Simulation summary

Crystal; Case; Method; Remark; Result
dimer-reconstructed Si(100)-(2×1) surface with each dimer atom capped by one F; "etch step (*Si)2GeF2 + HF(g) → (*Si)GeF3 + *SiH (HF breaking the Ge-Si back bond; once the site has reacted with 1 F2; Ge in place of the reacting Si atom), 1.18 nm^2 surface supercell"; RPBE//r²SCAN+rVV10; r2SCAN+rVV10 missed its lab check on barriers; "energy barrier from the adsorbed state 1.67 eV; relative energy of the transition state, with the separated reactants as zero 1.75 eV; E_a,rev 1.57 eV; maximum energy climb along the reaction path, from any state to a later one 1.75 eV"
hydroxylated (101) face of α-cristobalite (SiO2) bearing 4.9 Q³ silanols per nm²; "etch step (*O)Si(OH)3 + HF(g) → *OH + SiF(OH)3(g) (HF breaking the last Si-O back bond; once the site has reacted with 2 H2O), supercell cross-section 1.63 nm²"; HSE06-D3(BJ)//r²SCAN+rVV10 with a CCSD(T) cluster correction; r2SCAN+rVV10 missed its lab check on barriers; "activation energy E_a with respect to the adsorbed reactant state 1.71 eV; transition-state energy minus the sum of the isolated reactant energies 1.02 eV; reverse barrier height measured from the adsorbed product state 1.80 eV"